Sn2Si2Ge in R3m, -1.6% uniaxial strain along [0001] / optB88-vdW / atomic volume 27 Å³ per atom
CaIO6RbSr in R3 / r²SCAN+D4 / ⟨ε∞⟩ 3.032 / long-wavelength refractive index n∞ averaged over polarisation directions 1.741 / extraordinary minus ordinary refractive index 0.024
Li2AgBiBr6 in R3, +3% biaxial strain in the (0001) plane, other dimensions held / r2SCAN / ε(0) 22
LaS2Te2Tl2Y in P2/m / vdW-DF-cx / directional harmonic mean hole mass ⟨1/mh*⟩⁻¹ 0.246 m_e
AsBrCl2 in P1 / HSE06+D3 / calculated band gap 4.1 eV
Al2NbNi in P4/mmm / MS1 / electronic DOS in a window of about ±0.2 eV centered on the Fermi energy 0.554 states/eV per atom / mean magnitude of the group velocity on the Fermi surface 4.090 10⁵ m/s
GaLa2Pt in P4/mmm / PBEsol+SOC / mean magnitude of the group velocity on the Fermi surface 3.709 10⁵ m/s
CuNi in Pm-3m / EAM (force field) (remark: without LO-TO splitting) / highest phonon wavenumber at q = 0 (without LO–TO splitting) 236 cm^-1